Computed values

| crystal | space group | theory | shortest Si nearest-neighbor distance [Å] |
|---|---|---|---|
| ordered Si0.5Ge0.5 | Cm | PBEsol | 2.354 |